Computed values

According to r2SCAN+rVV10 with HSE06 band edges, Pm-3m TmIn3(110) on C2/m As2Te3(001) (remark: this method failed a lab check: a barrier's change between two metals on one substrate; 4f levels left out) has a Φ$_{Bn}$ of 0.186 eV and a Φ$_{Bp}$ of 0.479 eV.

According to r2SCAN+rVV10 with HSE06 band edges, W(110) (Im$\bar{3}$m) on a MgF$_{2}$(100) (P4$_{2}$/mnm) substrate (remark: this method failed a lab check: a barrier's change between two metals on one substrate) has a Φ$_{Bn}$ of 2.80 eV and a Φ$_{Bp}$ of 6.83 eV.

At the r2SCAN+rVV10 with HSE06 band edges level, Fm-3m Pt(111) on 4H SiC(11-20) (remark: this method failed a lab check: a barrier's change between two metals on one substrate) shows a Φ$_{Bn}$ of 2.07 eV and a Φ$_{Bp}$ of 1.07 eV.

According to r2SCAN+rVV10 with HSE06 band edges, Cu$_{3}$Ge(100) (Pmmn) on a MgSb$_{2}$O$_{6}$(101) (P4$_{2}$/mnm) substrate (remark: this method failed a lab check: a barrier's change between two metals on one substrate) has a Φ$_{Bn}$ of 0.0162 eV and a Φ$_{Bp}$ of 3.26 eV.

According to r2SCAN+rVV10 with HSE06 band edges, P63/mmc Hf(10-10) on Pmc21 AlGaN2(110) [wurtzite (10-10)], fit 2 (remark: this method failed a lab check: a barrier's change between two metals on one substrate) has a Φ$_{Bn}$ of 1.79 eV and a Φ$_{Bp}$ of 2.60 eV.

According to r2SCAN+rVV10 with HSE06 band edges, Im-3m Fe(111) on Fd-3m Si(111) (remark: this method failed a lab check: a barrier's change between two metals on one substrate) has a Φ$_{Bn}$ of 0.230 eV and a Φ$_{Bp}$ of 0.885 eV. In the lab, Fe on Si shows a Schottky barrier for electrons of 0.63 eV (n-type).

At the r2SCAN+rVV10 with HSE06 band edges level, P4/mmm BaNb4O6(001) on Fm-3m CaO(100) (remark: this method failed a lab check: a barrier's change between two metals on one substrate) shows a Φ$_{Bn}$ of 2.37 eV and a Φ$_{Bp}$ of 2.95 eV.

At the r2SCAN+rVV10 with HSE06 band edges level, LuS(100) (Fm$\bar{3}$m) on a SrSnO$_{3}$(010) (Pnma) substrate (remark: this method failed a lab check: a barrier's change between two metals on one substrate) shows a Φ$_{Bn}$ of -0.237 eV and a Φ$_{Bp}$ of 3.81 eV.

At the r2SCAN+rVV10 with HSE06 band edges level, Ni$_{2}$In$_{3}$(0001) (P$\bar{3}$m1) on a BN(0001) (P6$_{3}$/mmc) substrate (remark: this method failed a lab check: a barrier's change between two metals on one substrate) shows a Φ$_{Bn}$ of 2.65 eV and a Φ$_{Bp}$ of 2.87 eV.

According to r2SCAN+rVV10 with HSE06 band edges, Fm-3m Rh(100) on F-43m InP(100) (remark: this method failed a lab check: a barrier's change between two metals on one substrate) has a Φ$_{Bn}$ of 0.322 eV and a Φ$_{Bp}$ of 1.06 eV. As measured, Rh on InP has a Schottky barrier for holes of 0.31 eV (in air).

According to r2SCAN+rVV10 with HSE06 band edges, Al(111) (Fm$\bar{3}$m) on a GaSb(110) (F$\bar{4}$3m) substrate (remark: this method failed a lab check: a barrier's change between two metals on one substrate) has a Φ$_{Bn}$ of 0.452 eV and a Φ$_{Bp}$ of 0.162 eV. In the lab, Al on GaSb shows a Schottky barrier for electrons of 0.6 eV (300 K, n-type; average where reported values spread).

According to r2SCAN+rVV10 with HSE06 band edges, Au(111) (Fm$\bar{3}$m) on a ZnTe(111)A (F$\bar{4}$3m) substrate, coincidence cell 4 (remark: this method failed a lab check: a barrier's change between two metals on one substrate) has a Φ$_{Bn}$ of 1.44 eV and a Φ$_{Bp}$ of 0.594 eV. Experiment gives Au on ZnTe a Schottky barrier for holes of 0.65 eV (p-type).